- LuHfNbO6 in P-31c: DD-RSH-CAM theoretical E_g^dir 6.438 eV